Formula  Space group  Theory  Remark  Result
FO2Sb  C2/c  DFT (r2SCAN)  -  energy of formation -1.7 eV/atom
Sr2FeCrO5  P-6m2  r2SCAN+U  -  net moment 0.0 μB/atom
Pt2GaSe5F  Cmc21  r2SCAN+rVV10  -  density 7.82 g/cm³; energy above competing phases 25 meV/atom; cohesive energy 4.13 eV/atom; states at Fermi level 0.03 per eV per atom
CuSn2Ti5  I4/mcm  DFT (PBEsol)  the magnetic order is undecided  net moment 0.0 μB/atom